Calculations on monoclinic CoZnSi₂O₆ (C2/c, no. 15) with r2SCAN+U yield a cell volume per atom of 11.0 Å³ per atom.

With r2SCAN, we obtain for Ca5Al9 (R-3m) a cell volume per atom of 22.5 Å³ per atom.

With r2SCAN, we obtain for rhombohedral MgCaS₂ (R3̄m, no. 166) a cell volume per atom of 20.2 Å³ per atom.

With r2SCAN+rVV10, we obtain for hexagonal Nb₃TiS₆ (P6₃22, no. 182) a cell volume per atom of 18.0 Å³ per atom.

With r2SCAN+rVV10, we obtain for triclinic Na₂H₄Te₂O₇ (P1̄, no. 2) a cell volume per atom of 12.4 Å³ per atom.

Calculations on O1-NiO2 (P-3m1) with r2SCAN+U+rVV10 yield a cell volume per atom of 9.6 Å³ per atom.

Calculations on cubic V₂SiO₄ (Fd3̄m, no. 227) with HSE06 yield a cell volume per atom of 9.9 Å³ per atom.

With r2SCAN, we obtain for FePt2Be (P4/mmm) a cell volume per atom of 12.6 Å³ per atom.

Calculations on Li5Cu6(P2O7)4 (P-1) with r2SCAN+U yield a cell volume per atom of 10.7 Å³ per atom.

With r2SCAN, we obtain for tetragonal GaMn₂Ge (P4/mmm, no. 123) a cell volume per atom of 14.8 Å³ per atom.

With r2SCAN, we obtain for orthorhombic Cu₂SrO₃ (Cmmm, no. 65) a cell volume per atom of 13.2 Å³ per atom.

With r2SCAN, we obtain for monoclinic Mg₂Si₂As₃P (C2, no. 5) a cell volume per atom of 22.7 Å³ per atom.

With r2SCAN, we obtain for CaAuTl (Cmcm) a cell volume per atom of 25.5 Å³ per atom.

Calculations on ZrGeO3 (R-3) with HSE06+D3 yield a cell volume per atom of 15.1 Å³ per atom.

Calculations on monoclinic VY₂O₅ (C2/c, no. 15) with r2SCAN+U yield a cell volume per atom of 14.0 Å³ per atom.

With r2SCAN, we obtain for HfCuGa (P63/mmc) a cell volume per atom of 16.0 Å³ per atom.